Computed values

Within r2SCAN+rVV10, MeOH adsorbed on GaAs(110), with one OH on each top Ga and one H on each top As (intact molecule, surface coverage 0.74 nm^-2) (remark: the surface is metastable, as it has a lower form) is found to have a r_min(H···O), hydrogen bond O–H···O with adsorbate as H donor of 1.67 Å, a largest-magnitude change in O-H bond length on adsorption (signed) of 0.027 Å, a largest-magnitude change in C-H bond length on adsorption (signed) of 0.002 Å and a largest-magnitude change in C-O bond length on adsorption (signed) of 0.000 Å.